{"formula": "cubic GaLa3", "sg": "Pm-3m", "xc": "r2SCANh", "net spin moment [Bohr magnetons per atom]": 0.00}
{"formula": "CsF5", "sg": "I4/mmm", "xc": "r2SCAN", "enthalpy of formation [eV atom⁻¹]": -1.05}
{"formula": "monoclinic Hg2Mn4P6Sr3", "sg": "C2/m", "xc": "r2SCAN+rVV10", "density [g/cm^3]": 5.46, "energy relative to the most stable decomposition products [meV/atom]": 26, "crystal binding energy relative to isolated atoms [eV atom⁻¹]": 3.65}
{"formula": "CaPr2Cu4P4", "sg": "P-3m1", "xc": "r2SCAN", "remark": "4f moments left out", "net spin moment [Bohr magnetons per atom]": 0.00}
{"formula": "monoclinic CaFHO", "sg": "P21/m", "case": "gap: G0W0", "xc": "the Bethe-Salpeter equation (on r2SCAN's bands, from G0W0's gap)", "computed first bright exciton energy (based on the G0W0 gap) [eV]": 7.00}
{"formula": "orthorhombic F7KLu2", "sg": "Cmmm", "xc": "r2SCAN", "atomic volume [Å³ per atom]": 16.1}
{"formula": "hexagonal Be3CuLiMg", "sg": "P63mc", "xc": "r2SCAN", "net spin moment [Bohr magnetons per atom]": 0.00}
{"formula": "Zr4ONCl4", "sg": "P-3m1", "xc": "r2SCAN", "r2SCAN Drude plasma frequency averaged in the layer plane [eV]": 4.41}
{"formula": "ZrMoP", "sg": "P-62m", "xc": "r2SCAN", "average 700–1350 nm optical absorption per particle volume for a small spherical nanoparticle in water [μm² per μm³]": 3.6, "average 400–700 nm optical absorption per particle volume for a small spherical nanoparticle in water [μm² per μm³]": 7.4}
{"formula": "antiperovskite CInY3", "xc": "r2SCAN", "density [g/cm^3]": 5.50, "energy relative to the most stable decomposition products [meV/atom]": -118, "electronic DOS g(E_F) [per eV per atom]": 0.06}
{"formula": "LaZnGa3", "sg": "I-4m2", "xc": "r2SCAN", "r2SCAN square-wire resistivity ρ (w = 8 nm, T = 300 K) [μΩ·cm]": 54.9}
{"formula": "orthorhombic CsKSe3", "sg": "Cmc21", "xc": "r2SCAN+rVV10", "computed smallest direct gap [eV]": 1.25}